Computed values

bare TiO$_2$ anatase (101) surface, F atom (bonded to Cl, and to Ti of the surface; one of 2 alike) of intact adsorbed ClF3, surface concentration Γ = 0.86 nm⁻² by HSE06 ΔSCF on r²SCAN+rVV10 geometries (remark: its lab check passed, but had no case like this; at best metastable, as a reacted form is lower; less sure, as electrons probably drifted into a level that the hole pulls down) -> F 1s binding energy (referenced to the vacuum level of the adsorbate-free surface, calibrated to one measured line) 690.55 eV
fluorinated monoclinic HfO$_2$(-111) surface (18.3 F/nm²), surface F atom (bonded to 3 Hf; 3.6 Å below the adsorbate-free surface's top heavy atom; one of 2 alike) beside intact adsorbed AlMe3, surface concentration Γ = 0.76 nm⁻² by r²SCAN ΔSCF on r²SCAN+rVV10 geometries (remark: its lab check passed, but had no case like this; the surface is metastable, as it has a lower form; partly dissociated, with a bond stretched by over 18%; at best metastable, as a reacted form is lower; a bond of the surface opens) -> F 1s binding energy (referenced to the vacuum level of the adsorbate-free surface, calibrated to one measured line) 692.80 eV
wurtzite ZnO(10-10) bearing 11.9 F per nm² after fluorination, surface F atom (bonded to 3 Zn; 3.0 Å below the adsorbate-free surface's top heavy atom; one of 2 alike) beside reacted BCl3 (split into BCl2 (on O) and Cl (on Zn)), surface concentration Γ = 0.75 nm⁻² by HSE06 ΔSCF on r²SCAN+rVV10 geometries (remark: its lab check passed, but had no case like this; the surface is metastable, as it has a lower form; other products may be lower) -> F 1s binding energy (referenced to the vacuum level of the adsorbate-free surface, calibrated to one measured line) 691.11 eV